Computed values

non-crystalline InGaZnO$_{4}$, In atom (bonded to 5 O; to 6 O without the defect; 2.44 Å from the defect) at an O vacancy (charge 0; the missing O was bonded to 2 In and 2 Zn; nearest metals In at 1.4 Å, Zn at 1.8 Å, In at 2.4 Å, Zn at 2.8 Å and In at 3.8 Å) | r2SCAN (remark: not checked against measurements; a learned potential made the glass; with the core hole its sign may differ) | In 1s binding energy shift in the initial-state approximation, relative to the In mean in the pristine film: -0.13 eV | initial-state indium 1s core-electron binding energy minus that of the same atom without the defect: 0.45 eV